DFT results

compound  space group  method  result  expt.
ScAu₃Al  C2/m  r2SCAN meta-GGA  absorptive part of the interband relative permittivity at 3 eV 13; absorptive part of the interband relative permittivity at 5 eV 9.1  -
NaBaZrF₇  Pnma  r2SCAN meta-GGA  m_e* (DOS) 15 m0; conduction band effective density of states N_c at 300 K 1.5e+21 cm^-3; energy difference between the first and second conduction bands 0.00 eV; hole mass 20 m0; hole density-of-states effective mass 17 m0; effective valence band density of states (300 K) 1.8e+21 cm^-3  -
Am(OH)2Cl  P21/m  r2SCAN meta-GGA  V/N 12.5 Å³ per atom  -
PdIn₄Ga  I4₁/amd  r2SCAN meta-GGA  per-atom electron population of the occupied Pd(4d) states 9.3; mean energy of the filled palladium 4d states measured from the Fermi level -3.53 eV; per-atom electron population of the occupied In(5s) states 1.1; mean energy of the filled indium 5s states measured from the Fermi level -5.42 eV; per-atom electron population of the occupied In(5p) states 1.8; mean energy of the filled indium 5p states measured from the Fermi level -3.51 eV  -
YMn2O5  Pbam  HSE06 hybrid DFT  highest Mn on-site moment magnitude within atom-centered spheres 3.27 Bohr magnetons  YMn2O5 (phase not stated): ordered moment = 3.25 μB (for Mn, 4.2 K, Mn3+ site, helical order, neutron diffraction)
Cs₃Ca₂PbF₉  P3̄m1  r2SCAN meta-GGA  electric field gradient (EFG) V_zz at calcium nuclei 0.185 ×10²¹ V/m²; asymmetry parameter η of the Ca EFG tensor 0.00; abs(C_Q) for Ca 0.182 MHz; highest nuclear quadrupole resonance frequency of calcium 0.039 MHz; electric field gradient (EFG) V_zz at lead nuclei -1.65 ×10²¹ V/m²; asymmetry parameter η of the Pb EFG tensor 0.00  -
BaZn₃(CO₃)₄  R32  r2SCAN meta-GGA  average volume of barium atoms by Bader partitioning 21.6 Å^3; average volume of zinc atoms by Bader partitioning 9.0 Å^3; average volume of carbon atoms by Bader partitioning 3.1 Å^3; average volume of oxygen atoms by Bader partitioning 13.2 Å^3  -
Cs₂RbBAs₂  C2/c  r2SCAN+rVV10  C46 0.4 GPa  -